First-principles data

- Mo2WZrS6Te2 (#8): r2SCAN (remark: doubtful: it includes the strain energy of another functional's geometry) E_form -0.9 eV per atom